Computed values

Compound	Symmetry	Theory	K_0 [GPa]
Sr₄In₃Ge	Pmm2, no. 25	r²SCAN	32
KAu(SO₄)₂	C2/c, no. 15	r2SCAN+rVV10	33
La₄Bi₂O	I4/mmm, no. 139	r²SCAN	63
Rb₃Ag₃As₂	R3̄m, no. 166	r2SCAN+rVV10	26
Li₂Fe₃F₈	P1̄, no. 2	r2SCAN+U	75
Gd₂W₄O₁₅	P2₁/c, no. 14	r2SCAN+U	48
ZrCuGe2	P4/nmm	r²SCAN	126
Ta2Ni3Se8	Pbam	r²SCAN	32
Dy3Co2Ga9	Immm	r²SCAN	98
Ca₃In₂O₆	Pbam, no. 55	r²SCAN	128
PtTeO₄	C2/c, no. 15	r²SCAN	38
Zr₃BiN	Cmcm, no. 63	r²SCAN	131